low-density amorphous structure of InGaZnO₄ at 4.75 grams per cubic centimetre, O atom (bonded to 2 In, 1 Ga and 1 Zn; 2.85 Å from the defect) at an O vacancy holding two H (charge +2; as one H on metal and a hydroxyl; the missing O was bonded to 2 In, 1 Ga and 1 Zn; nearest metals Zn at 2.0 Å, Ga at 2.1 Å, In at 2.6 Å, In at 2.7 Å and Ga at 3.3 Å) | DFT (r2SCAN) (remark: such values missed their lab check; a learned potential made the glass) | quadrupole coupling C_Q of ¹⁷O: 2.83 MHz | field-gradient asymmetry η: 0.52